First-principles data

Task: estimate the DFT-r2SCAN result for the Cu_Sc substitution at the CSL Σ3 (112)[1-10] symmetric tilt boundary in Al3Sc with the L1_2 structure (substituting for Sc 0.4 Å from the boundary plane, one solute atom per 1.64 nm²) (remark: not checked against measurements; the solute relaxes over 1 Å off that site).
Answer: bulk-to-segregation-site energy difference for the solute, substitutional in bulk Al3Sc as reference (negative = exothermic segregation) -1.23 eV